## Hf1 O6 Pb1 Sr1 Ti1 (space group Pmmm)
PBE+U results
remark: doubtful: it includes the strain energy of another functional's geometry
ΔE$_{mix}$ vs. P4/mmm Sr$_2$HfTiO$_6$ and P4/mmm Pb$_2$HfTiO$_6$: -0.573 meV/atom